DFT results

RPBE at r²SCAN's lattice run on monoclinic zirconia (P2₁/c, monoclinic), Ta replacing Zr next to an interstitial H atom, charge 0, C1 symmetry, local vibrational mode: the 2nd highest of 3 finished: harmonic wavenumber = 1222 cm-1
HSE06 ΔSCF on r²SCAN+rVV10 geometries run on dehydrated amorphous SiO₂ with strained, exposed Si sites and 1.4 free OH/nm², C atom (in C3H9HfO3; bonded to 3 H and O; C-O 1.45 Å) of reacted Hf(OMe)4 (split into C3H9HfO3 (on O and Si) and CH3O (on Si)), areal coverage of 0.69 per square nanometer (remark: its lab check passed, but had no case like this; one small patch, and a learned potential made the glass; the surface is metastable, as it has a lower form; other products may be lower) finished: core-level C 1s binding energy (from the vacuum level of the adsorbate-free surface, calibrated to one measured line) = 292.84 eV